When the metal atom (of those within 4 Å) whose 1s level changes most at an O vacancy (charge +2) in Ga-Zn-O in the amorphous phase (Ga:Zn at. ratio 2:1) is calculated with r2SCAN ΔSCF (remark: not checked against measurements; a learned potential made the glass; some sites include a lasting rearrangement of the glass), the 1-standard-deviation spread of the Ga 2p XPS chemical shift over the 22 sites at which that atom is gallium is 0.32 eV and the 1-standard-deviation spread of the Zn 2p XPS chemical shift over the 12 sites at which that atom is zinc is 0.41 eV. We ran r2SCAN ΔSCF on a metal with a share of the trapped electrons at an O vacancy holding one H (charge -1; with two electrons trapped on metals) in low-density a-InGaZnO4 model with ρ = 5.24 g·cm⁻³ (remark: not checked against measurements; a learned potential made the glass; some sites may ionize in a larger cell; most sites are probably less stable than at charge +1) and found that its 1-standard-deviation spread of the Ga 2p XPS chemical shift over the 11 sites at which that atom is gallium is 0.25 eV and its 1-standard-deviation spread of the Zn 2p XPS chemical shift over the 11 sites at which that atom is zinc is 0.34 eV. When the metal atom (of those within 4 Å) whose 1s level changes most at interstitial H (charge +1) in amorphous mixed oxide of indium, gallium and zinc in the atomic proportions 3:1:1 is calculated with HSE06 ΔSCF on r2SCAN geometries (remark: not checked against measurements; a learned potential made the glass), the 1-standard-deviation spread of the Ga 2p XPS chemical shift over the 4 sites at which that atom is gallium is 0.16 eV. When the metal atom (of those within 4 Å) whose 1s level changes most at interstitial H (charge +1) in amorphous mixed oxide of indium, gallium and zinc in the atomic proportions 2:1:1 is calculated with HSE06 ΔSCF on r2SCAN geometries (remark: not checked against measurements; a learned potential made the glass; some sites include a lasting rearrangement of the glass), the 1-standard-deviation spread of the Ga 2p XPS chemical shift over the 7 sites at which that atom is gallium is 0.31 eV and the 1-standard-deviation spread of the In 3d XPS chemical shift over the 19 sites at which that atom is indium is 0.31 eV. When the nearest metal to an H on metal at interstitial H (charge -1) in amorphous mixed oxide of indium, gallium and zinc in the atomic proportions 2:3:1 is calculated with r2SCAN ΔSCF (remark: not checked against measurements; a learned potential made the glass; most sites include a lasting rearrangement of the glass; most sites probably have a lower form), the 1-standard-deviation spread of the Ga 2p XPS chemical shift over the 15 sites at which that atom is gallium is 0.26 eV. When the nearest metal to an H on metal at an O vacancy holding one H (charge +1) in In-Ga-O in the amorphous phase (In:Ga at. ratio 3:1) is calculated with LAK ΔSCF on r2SCAN geometries (remark: not checked against measurements; a learned potential made the glass; some sites aren't minima in HSE06; some sites include a lasting rearrangement of the glass), the 1-standard-deviation spread of the Ga 2p XPS chemical shift over the 10 sites at which that atom is gallium is 0.22 eV. We ran r2SCAN ΔSCF on the nearest metal to an H on metal at an O vacancy holding one H (charge +1) in Ga-Zn-O in the amorphous phase (Ga:Zn at. ratio 1:1) (remark: not checked against measurements; a learned potential made the glass) and found that its 1-standard-deviation spread of the Ga 2p XPS chemical shift over the 14 sites at which that atom is gallium is 0.24 eV.